Simulation summary

When SrHgO2 [R-3m] is calculated with r2SCAN's harmonic phonons, and in part a learned potential's expansion of a structure that it relaxed and DFT didn't, the band-gap ZPR with r2SCAN phonons is -335 meV, the vibrational correction to the static bandgap at 300 K from r2SCAN lattice dynamics is -531 meV and the signed slope of the band gap versus temperature near 300 K is -0.984 meV/K.